Computed values

* Ti at the (10-13)[1-210] symmetric tilt boundary in hexagonal close-packed Ru, taking the place of ruthenium atoms, 2.25 solute atoms per square nanometre: r2SCAN minimum Ti-Ru internuclear distance 2.70 Å, net Bader charge of the Ti solute atom 1.48 e, additional expansion perpendicular to the boundary plane vs. the clean boundary 0.03 Å